* monoclinic N7NaP4 (space group C2/c), at 300 K: r²SCAN median speed (heat carriers along the best direction) 4.3 km/s, median lifetime (heat carriers along the best direction) 16 ps
* orthorhombic AlNZr3 (space group Cmcm): r²SCAN rms displacement along one axis at 298 K (Zr) 0.061 Å, rms displacement along one axis at 298 K (Al) 0.076 Å, rms displacement along one axis at 298 K (N) 0.066 Å
* trigonal AlF9Y2 (space group P-3m1), holes: r2SCAN + SOC (remark: The holes are so heavy that they may hop rather than move in bands, which the calculation assumes) Seebeck coefficient at 900 K (doping 1e+18 per cm³) 893 μV/K, Seebeck coefficient at 900 K (doping 1e+19 per cm³) 695 μV/K, Seebeck coefficient at 900 K (doping 1e+20 per cm³) 496 μV/K, Seebeck coefficient at 900 K (doping 1e+21 per cm³) 298 μV/K
* C6H8NNaO5 (space group Ima2): r2SCAN+rVV10 highest mode slope -6.9 cm-1/GPa, highest mode Gruneisen parameter -0.04, bulk modulus 19 GPa